DFT results

[DFT-HSE06] Fr2SrCdAt6 [P2_1/c]: computed band gap = 2.44 eV
[DFT-r2SCAN] Cm2AgAl [Fm-3m]: computed band gap = 0.00 eV
[DFT-r2SCAN] CaZnUO5 [Pnma]: computed band gap = 2.20 eV
[r2SCAN+rVV10] Y6As5S [P3_112]: computed band gap = 0.00 eV
[r2SCAN+rVV10] Rh3SbTe5 [Pnma]: computed band gap = 0.00 eV
[DFT-r2SCAN] Fe2Co2B [P4/nmm]: computed band gap = 0.00 eV
[DD-r2SCANH with spin-orbit coupling] tetragonal thallium indium diselenide: computed band gap = 1.21 eV [experiment: band gap 1.22 eV (single crystal, 300 K, indirect)]
[r2SCAN+rVV10] Ag2ZnSnS3 [P2_1]: computed band gap = 1.57 eV
[DFT-HSE06] pyrochlore cadmium pyroniobate: computed band gap = 3.55 eV
[DFT-HSE06] CsZr3F13 [R-3m]: computed band gap = 8.02 eV
[r2SCAN+rVV10] Y2IrSe5 [R-3m]: computed band gap = 0.00 eV
[an optimally tuned hybrid with spin-orbit coupling] zircon-type yttrium arsenate [I4_1/amd]: computed band gap = 7.41 eV
[DFT-r2SCAN] Ga5C [P2/m]: computed band gap = 0.00 eV
[r2SCAN+U] NiAl2GeO6 [R3]: computed band gap = 4.18 eV
[r2SCAN+rVV10] K3As [P63/mmc]: computed band gap = 0.50 eV
[DFT-HSE06] Si3N4 (silicon nitride) [P-3m1]: computed band gap = 5.17 eV [experiment: Si3N4 (amorphous): band gap 5.0 eV (stoichiometric)]
[DFT-HSE06] MgB2N2 [R-3m]: computed band gap = 3.03 eV
[DFT-r2SCAN] BaCa2MnPHF4 [R3m]: computed band gap = 1.66 eV
[DFT-HSE06] AsF5 [P63/mmc]: computed band gap = 7.65 eV
[DFT-HSE06] NaFeS2 [I-42d]: computed band gap = 2.48 eV
[r2SCAN+rVV10] NiCoMnMo4B7N7Se2S6Cl6 [P-3]: computed band gap = 0.32 eV
[r2SCAN+rVV10] CuSn2Bi3 [P-3]: computed band gap = 0.00 eV
[DFT-r2SCAN] K4MgTi3S8 [R-3m]: computed band gap = 0.00 eV
[r2SCAN+rVV10] Rb7K2Pt2C4I5 [P2_1/m]: computed band gap = 1.06 eV